Simulation summary

DFT (r2SCAN) gives wurtzite-type GaN with gadolinium substituted on 16.7% of the cation sites ((0001) film at -2% biaxial strain, one quasi-random Ga40Gd8N48 cell) (remark: the same calculation in r2SCAN+rVV10 missed its lab check) an ε_xx^∞ (x ⊥ c) of 5.77 and an ε_zz^∞ (z ∥ c) of 5.99.
r2SCAN+rVV10 predicts that wurtzite-type Al0.75Sc0.25N containing Si at 6.25% of cation sites and charge-balancing cation vacancies at 2.08% of cation sites ((0001) film at 0% biaxial strain, one quasi-random Al32Sc12Si3N48 cell) (remark: this method missed its lab check) has an ε_xx^∞ (x ⊥ c) of 4.80 and an ε_zz^∞ (z ∥ c) of 5.02.
DFT (LDA) predicts that hexagonal wurtzite GaN ((0001) film at 0% biaxial strain) (remark: the same calculation in r2SCAN+rVV10 missed its lab check) has an ε_xx^∞ (x ⊥ c) of 5.64 and an ε_zz^∞ (z ∥ c) of 5.82.
hybrid DFT (HSE06) gives (Mg, Hf)-codoped w-AlN with Mg on 25% and Hf on 25% of cation sites (stress-free, one quasi-random Al24Mg12Hf12N48 cell) (remark: the same calculation in r2SCAN+rVV10 missed its lab check) an ε_xx^∞ (x ⊥ c) of 4.78 and an ε_zz^∞ (z ∥ c) of 5.06.
DFT (r2SCAN) predicts that wurtzite-type Al0.67Sc0.33N with yttrium substituted on 16.7% of the cation sites ((0001) film at +3% biaxial strain, one quasi-random Al24Sc16Y8N48 cell) (remark: the same calculation in r2SCAN+rVV10 missed its lab check) has an ε_xx^∞ (x ⊥ c) of 5.45 and an ε_zz^∞ (z ∥ c) of 5.77.
DFT (PBEsol) gives wurtzite Zn0.67Mg0.33O with 4.17% uncompensated vacancies on the oxygen sublattice (stress-free, one quasi-random Zn32Mg16O46 cell) (remark: the same calculation in r2SCAN+rVV10 missed its lab check) an ε_xx^∞ (x ⊥ c) of 4.27 and an ε_zz^∞ (z ∥ c) of 4.40.
DFT (PBEsol) predicts that (Mg, Hf)-codoped w-AlN with Mg on 12.5% and Hf on 12.5% of cation sites (stress-free, one quasi-random Al36Mg6Hf6N48 cell) (remark: the same calculation in r2SCAN+rVV10 missed its lab check) has an ε_xx^∞ (x ⊥ c) of 5.04 and an ε_zz^∞ (z ∥ c) of 5.39.
r2SCAN+rVV10 predicts that wurtzite AlN with Lu on 16.7% of the cation sites ((0001) film at +2% biaxial strain, one quasi-random Al40Lu8N48 cell) (remark: this method missed its lab check) has an ε_xx^∞ (x ⊥ c) of 4.67 and an ε_zz^∞ (z ∥ c) of 4.84.
DFT (LDA) gives wurtzite AlN with B on 8.33% of the cation sites ((0001) film at -1% biaxial strain, one quasi-random Al44B4N48 cell) (remark: the same calculation in r2SCAN+rVV10 missed its lab check) an ε_xx^∞ (x ⊥ c) of 4.50 and an ε_zz^∞ (z ∥ c) of 4.74.
DFT (r2SCAN) predicts that (Zn, Si)-codoped w-GaN with Zn on 16.7% and Si on 16.7% of cation sites ((0001) film at 0% biaxial strain, one quasi-random Ga32Zn8Si8N48 cell) (remark: the same calculation in r2SCAN+rVV10 missed its lab check) has an ε_xx^∞ (x ⊥ c) of 5.29 and an ε_zz^∞ (z ∥ c) of 5.46.
DFT (r2SCAN) predicts that wurtzite-type AlN with yttrium substituted on 8.33% of the cation sites ((0001) film at -2% biaxial strain, one quasi-random Al44Y4N48 cell) (remark: the same calculation in r2SCAN+rVV10 missed its lab check) has an ε_xx^∞ (x ⊥ c) of 4.41 and an ε_zz^∞ (z ∥ c) of 4.62.
DFT (LDA) predicts that (Li, Zr)-codoped w-GaN with Li on 2.08% and Zr on 4.17% of cation sites (stress-free, one quasi-random Ga45Zr2LiN48 cell) (remark: the same calculation in r2SCAN+rVV10 missed its lab check) has an ε_xx^∞ (x ⊥ c) of 5.83 and an ε_zz^∞ (z ∥ c) of 6.02.
DFT (LDA) predicts that (Be, Sn)-codoped w-GaN with Be on 16.7% and Sn on 16.7% of cation sites (stress-free, one quasi-random Ga32Be8Sn8N48 cell) (remark: the same calculation in r2SCAN+rVV10 missed its lab check) has an ε_xx^∞ (x ⊥ c) of 6.15 and an ε_zz^∞ (z ∥ c) of 6.38.
hybrid DFT (HSE06) gives wurtzite AlN with Sc on 41.7% of the cation sites, with the dopants filling whole columns along c (stress-free, Al28Sc20N48 cell) (remark: the same calculation in r2SCAN+rVV10 missed its lab check) an ε_xx^∞ (x ⊥ c) of 4.89 and an ε_zz^∞ (z ∥ c) of 5.10.
DFT (r2SCAN) predicts that wurtzite-type GaN with scandium substituted on 45.8% of the cation sites (stress-free, one quasi-random Ga26Sc22N48 cell) (remark: the same calculation in r2SCAN+rVV10 missed its lab check) has an ε_xx^∞ (x ⊥ c) of 5.83 and an ε_zz^∞ (z ∥ c) of 6.03.
DFT (r2SCAN) predicts that wurtzite AlN:Mg,Hf (25 cation% Mg, 25 cation% Hf, substituted only in every second basal plane) (stress-free, Al24Mg12Hf12N48 cell) (remark: the same calculation in r2SCAN+rVV10 missed its lab check) has an ε_xx^∞ (x ⊥ c) of 5.09 and an ε_zz^∞ (z ∥ c) of 5.32.
r2SCAN+rVV10 gives (Li, Nb)-codoped w-GaN with Li on 12.5% and Nb on 12.5% of cation sites (stress-free, one quasi-random Ga36Li6Nb6N48 cell) (remark: this method missed its lab check; the gap is narrow, which makes responses unsure) an ε_xx^∞ (x ⊥ c) of 6.35 and an ε_zz^∞ (z ∥ c) of 6.81.
DFT (r2SCAN) gives wurtzite-type Al0.75Sc0.25N with gallium substituted on 8.33% of the cation sites (stress-free, one quasi-random Al32Sc12Ga4N48 cell) (remark: the same calculation in r2SCAN+rVV10 missed its lab check) an ε_xx^∞ (x ⊥ c) of 4.86 and an ε_zz^∞ (z ∥ c) of 5.07.
hybrid DFT (HSE06) predicts that wurtzite-type Al0.67Sc0.33N with gadolinium substituted on 12.5% of the cation sites (stress-free, one quasi-random Al26Sc16Gd6N48 cell) (remark: the same calculation in r2SCAN+rVV10 missed its lab check) has an ε_xx^∞ (x ⊥ c) of 5.08 and an ε_zz^∞ (z ∥ c) of 5.28.
hybrid DFT (HSE06) predicts that (Mg, Si)-codoped w-GaN with Mg on 16.7% and Si on 16.7% of cation sites (stress-free, one quasi-random Ga32Mg8Si8N48 cell) (remark: the same calculation in r2SCAN+rVV10 missed its lab check) has an ε_xx^∞ (x ⊥ c) of 4.79 and an ε_zz^∞ (z ∥ c) of 4.93.
r2SCAN+rVV10 gives (Zn, Hf)-codoped w-AlN with Zn on 16.7% and Hf on 16.7% of cation sites ((0001) film at -2% biaxial strain, one quasi-random Al32Zn8Hf8N48 cell) (remark: this method missed its lab check) an ε_xx^∞ (x ⊥ c) of 5.06 and an ε_zz^∞ (z ∥ c) of 5.29.
DFT (PBEsol) predicts that wurtzite-type AlN with lanthanum substituted on 8.33% of the cation sites ((0001) film at -1% biaxial strain, one quasi-random Al44La4N48 cell) (remark: the same calculation in r2SCAN+rVV10 missed its lab check) has an ε_xx^∞ (x ⊥ c) of 5.09 and an ε_zz^∞ (z ∥ c) of 5.29.
hybrid DFT (HSE06) gives Li-doped wurtzite ZnO with 8.33% cation substitution and compensating O vacancies on 4.17% of O sites (stress-free, one quasi-random Zn44Li4O46 cell) (remark: the same calculation in r2SCAN+rVV10 missed its lab check) an ε_xx^∞ (x ⊥ c) of 3.56 and an ε_zz^∞ (z ∥ c) of 3.67.
r2SCAN+rVV10 predicts that wurtzite-type Al0.75Sc0.25N with lutetium substituted on 4.17% of the cation sites (stress-free, one quasi-random Al34Sc12Lu2N48 cell) (remark: this method missed its lab check) has an ε_xx^∞ (x ⊥ c) of 4.90 and an ε_zz^∞ (z ∥ c) of 5.09.